Simulation summary

[r2SCAN ΔSCF on r2SCAN+rVV10 geometries] OH-terminated α-cristobalite SiO₂(101) bearing 4.9 single Si–OH groups per square nanometer, Si atom (in C2H6Si; bonded to 2 C, and to O of the surface) of the adsorbed product of the step O-SiMe2(NMe2)* + H → O-SiMe2* + HNMe2 (earlier: SiMe2(NMe2)2 binds at O-H and loses NMe2 as HNMe2), coverage 0.61 × 10¹⁴ cm⁻² (remark: its lab check passed, but had no case like this; the product may have lower forms): Si 2p3/2 binding energy (referenced to the vacuum level of the adsorbate-free surface, calibrated to one measured line) = 106.98 eV, binding energy offset of the silicon 2p3/2 photoemission peak from the substrate's own peak = -1.66 eV, Si 2p3/2 CLS in the initial-state approximation, relative to the substrate peak = -1.27 eV, final-state (screening) contribution to the Si 2p3/2 binding energy shift from the substrate line = -0.39 eV
[HSE06 ΔSCF on r2SCAN+rVV10 geometries] clean Si(100)-p(2×2) with buckled dimers, surface Si atom (bonded to 3 Si, and to F of the adsorbate; 0.3 Å below the adsorbate-free surface's top heavy atom; one of 3 alike) beside reacted ClF3 (split into Cl (on Si) and 3 × F (on Si)), coverage 0.85 × 10¹⁴ cm⁻² (remark: other products may be lower): Si 2p3/2 binding energy (referenced to the vacuum level of the adsorbate-free surface, calibrated to one measured line) = 105.51 eV, binding energy offset of the silicon 2p3/2 photoemission peak from the substrate's own peak = 1.21 eV